Simulation summary

wurtzite AlN (P63mc), P on Al's site, charge +2, no free-carrier scattering, 1e20 defects/cm³; HSE06 (partly with r²SCAN force constants) + T-matrix and Boltzmann transport (remark: the same calculation in r2SCAN missed its lab check on dopants that give free carriers; the defect's scattering is probably a little low); average defect scattering rate of 2 THz phonons from the force-constant difference alone: 0.045 ns⁻¹; average defect scattering rate of 3 THz phonons from the force-constant difference alone: 0.31 ns⁻¹; average defect scattering rate of 4 THz phonons from the force-constant difference alone: 1.3 ns⁻¹; average defect scattering rate of 6 THz phonons from the force-constant difference alone: 11 ns⁻¹; average defect scattering rate of 8 THz phonons from the force-constant difference alone: 57 ns⁻¹; average defect scattering rate of 12 THz phonons from the force-constant difference alone: 70 ns⁻¹
TaSi2 (P6222), oxygen interstitial (O_{i}); PBEsol (remark: not checked against measurements); E_f − E_f,min for O sites, Ta-rich limit bounded by zero native defect formation energy: 0.69 eV; E_f − E_f,min for O sites, Si-rich limit bounded by zero native defect formation energy: 1.76 eV; ΔEf relative to the most stable O site (midpoint chemical potentials): 0.00 eV
gas-phase reaction Al(CH3CH(CH3)O)(N(CH3)2)2 → AlH(CH3CH(CH3)O)(N(CH3)2) + CH3NCH2; PBE0-D3(BJ); size of the transition state's single imaginary frequency: 536 cm-1; C-H separation at the saddle point for the dissociating bond: 1.774 Å; Al-N separation at the saddle point for the dissociating bond: 1.966 Å; transition-state Al–H distance for the bond being formed: 1.717 Å
H_O (one H on an O site) in amorphous In-Ga-Zn oxide with In:Ga:Zn = 10:1:1, mean over sites; r2SCAN (remark: a learned potential made the glass; not checked against measurements; leaves out levels buried in the valence band, so may be too shallow; some of its traps are shallow in r2SCAN, and may ionise in a larger cell); filled KS defect level vs. CBM, q = -1: -0.01 eV
Co(0001) slab with a CN adsorbate layer, 0.85 nm² cell; RPBE//rev-vdW-DF2 (remark: not checked against measurements; the surface itself rearranges); mean formation energy per adsorbate at 5.9 per nm², referenced to CH4(g), NH3(g) and H2(g): 2.80 eV; mean formation energy per adsorbate at 7.1 per nm², referenced to CH4(g), NH3(g) and H2(g): 2.93 eV
non-crystalline SiO2 with 4.1 surface OH groups per square nanometer, reaction [C5H13O2Si]* + Ru(tmm)(CO)3 → [C5H13O2Si]Ru(tmm)(CO)2* + CO (Ru(tmm)(CO)3 = tricarbonyl(trimethylenemethane)ruthenium) at a full inhibitor layer of trimethoxy(propyl)silane (bound by Si(nPr)(OMe)3 + H* → SiC5H13O2* + CH4O; 2.8 per nm²), 1.45 nm² cell; ωB97M-V//r²SCAN+rVV10 (remark: not checked against measurements; one patch of a glass that a learned potential made; the separated products may be too high; the slab has a lower form); overall energy change of reaction from isolated reactants to isolated products: 0.96 eV
gaseous TeMe2, name: dimethyltellurium; ωB97X-D3(BJ); zero-point vibrational energy: 2.009 eV
free-standing (001) slab of monoclinic (P21/c) HfO2 with 6 cation layers, with 1 NH3 taken up on each face per 26 Å² cell; r²SCAN on r²SCAN+rVV10 geometries (remark: not checked against measurements); surface energy γ (mean of both faces, relative to the crystal and free NH3 at 0 K): 0.9 J/m^2; E_rel w.r.t. monoclinic P21/c bulk and NH3(g) at 0 K: 240.6 meV per cation; adsorption energy per NH3 relative to the bare film (negative if favorable): -1.464 eV
H_i in low-density a-InGaZnO4 (ρ = 4.75 g/cm³), 168-atom sample no. 1; HSE06 (relaxed in HSE06) (remark: a learned potential made the glass; the activation energy is too high, to judge by measurements); percolation barrier for migration, referenced to the deepest site, charge +1: 1.20 eV
hydroxylated α-Al2O3(0001), with 15.3 bridging OH per nm², surface O atom (bonded to 2 Al, and to Ta of the adsorbate; level with the adsorbate-free surface's top heavy atom) beside the adsorbed product of the step O-H* + TaCl5 → O-TaCl4* + HCl, coverage 0.73 per nm²; r²SCAN+rVV10 (remark: the product may have lower forms); length of the shortest oxygen–aluminum bond: 1.88 Å; O-Al bond length (max): 1.98 Å; surface–adsorbate O–Ta bond length: 1.89 Å
single Ni adatom on a WSe2 monolayer, unreacted with the surface; HSE06+D3(BJ)//r²SCAN+rVV10 (remark: the same calculation in r2SCAN+rVV10 missed its lab check); adatom binding energy Eb, free-atom reference (positive = bound): 1.92 eV
amorphous Zn2SiO4, reaction Zn-O + H2O → Zn-OH + H-O of one molecule with one Zn-O bond, at one 1.96 Å bond picked as typical, with the attacked Zn bonded to 4 O, and the leaving O to 1 Si and 2 Zn at angles of 113° and 121° to the bond; PBE0-D3(BJ) on r²SCAN+rVV10 geometries (remark: barely checked against measurements; a learned potential made the glass; other bonds change too; probably about 0.2 eV too low, to judge by coupled cluster on molecules; the search is unsure in glasses with a metal); energy of the transition state with respect to the separated reactants (free molecule and glass): 0.80 eV; activation energy Ea from the lowest-energy pre-reaction state at the bond: 1.09 eV